Formula	Space group	System	Method	Result
Al₃P₂As	Imm2	+0.8% biaxial strain in the (001) plane	DFT-r2SCAN	longest Al bond length in the first coordination shell 2.459 Å; (001) out-of-plane strain -0.782 %
Al2PAs	Pmc21	-	DFT-r2SCAN	longest Al bond length in the first coordination shell 2.459 Å
ordered AlP₀.₅Sb₀.₅	Pmc2₁	-	DFT-r2SCAN	longest Al bond length in the first coordination shell 2.663 Å
MgLuAlO₄	Imma	-	DFT-r2SCAN	longest Al bond length in the first coordination shell 2.010 Å
Al6P5As	C222	+0.8% uniaxial strain along [010]	DFT-r2SCAN	longest Al bond length in the first coordination shell 2.436 Å; average transverse strain -0.258 %
In2GaAlP4	Pm	-3% uniaxial strain along [010]	DFT-HSE06	longest Al bond length in the first coordination shell 2.433 Å; average transverse strain 0.748 %
AlGa₂NAs₂	Imm2	+2.25% uniaxial strain along [100]	DFT-r2SCAN	longest Al bond length in the first coordination shell 2.046 Å; average transverse strain -0.605 %
AlBNP	Pmc2₁	+1.5% biaxial strain in the (100) plane	DFT-r2SCAN	longest Al bond length in the first coordination shell 1.915 Å; (100) out-of-plane strain -0.727 %